Calculated properties

LDA on r²SCAN+rVV10 geometries predicts that Zr in place of Hf at the head-to-tail 90° domain wall on (011) in polar orthorhombic (Pca21) Hf0.5Zr0.5O2 (a twin that exchanges b and c, by the operation (a,c,b), cations ordered in planes that alternate along a, charge 0, defect at (0, 0, 0) of the non-polar parent's cell, one defect per 75 Å² of wall, wall moving with oxygen staying in its cation tetrahedron) (remark: not checked against measurements) has a barrier to the wall stepping through the defect in the more favourable direction of 0.080 eV, a ΔE‡ of the domain-wall step through the defect, harder direction of 0.092 eV, an overall activation energy for the domain wall to cross the defect, easier direction of 0.098 eV, a maximum cumulative energy rise as the domain wall passes the defect, harder direction of 0.102 eV and a pristine-wall migration barrier for the same area of wall of 0.088 eV.